Simulation summary

We ran HSE06-D3(BJ)//r²SCAN+rVV10 on the reaction O-H* + Ta(NMe2)5 → O-Ta(NMe2)4* + HNMe2 (first ligand exchange) on hydroxylated β-Ga2O3(010), with 5.8 terminal OH and 5.8 bridging OH per nm² (1.37 nm² cell) (remark: r2SCAN+rVV10 missed its lab check on barriers) and found that its activation energy with respect to the adsorbed reactant is 0.46 eV and its apparent barrier referenced to separated reactants is -0.64 eV. When a neutral Te atom on P's site in H-covered GaP(001), 2×2 reconstructed (one hydrogen atom per dimer, 1.18 nm² surface cell) is calculated with rev-vdW-DF2//r²SCAN+rVV10 (remark: r2SCAN+rVV10 missed its lab check; the dopant has lost some of that site's bonds), the segregation energy from the ninth atomic layer to the top atomic layer (a threefold site next to one anion) (negative if favourable) is -1.58 eV. When a bilayer of GaSe-type Ga2SSe (S-Ga-Ga-Se from the bottom) on SnS2 sliding from AbC AbbA to AbC BccB stacking (stacking order: bottom → top, anions: uppercase, in-plane lattices: strained to match) is calculated with LDA (remark: not checked against measurements), the lattice const. is 3.620 Å, the change in the electrostatic potential step (top vacuum minus bottom vacuum) is 7.7 mV, the switchable out-of-plane polarization P_2D (half the absolute change in dipole per area) is 0.034 pC/m, the energy barrier to sliding out of AbC AbbA stacking is 18.68 meV per unit cell, the sliding barrier per area out of AbC AbbA stacking is 1.647 meV/Å² and the E_barrier for interlayer sliding out of AbC BccB stacking is 15.94 meV per unit cell. When scission of the Sn-O bond of Sn(OH)3-OGa(OH)2(H2O) by HF in aqueous medium, with Sn(OH)3-OGa(OH)2(H2O) a cluster model of an oxide of In, Ga, Zn or Sn such as IGZO or ITO (3 additional explicit H₂O, etchant at 1 mol L⁻¹, path starting with binding of the new group at the metal center) is calculated with LC-ωPBE-D3(BJ)/SMD//B3LYP-D4 (remark: this method missed its lab check; includes the metal's uptake of water; the metal may hold too few waters; forms with a further bridge, which can be much lower, were left out), the ΔG_TS1 referenced to the separate reactants (Sn–F bond making and H transfer, T = 25 °C) is -34.5 kJ/mol and the relative Gibbs energy of TS2 (Sn-O cleavage and H transfer, 25 °C, separated reactants = 0) is -45.3 kJ/mol.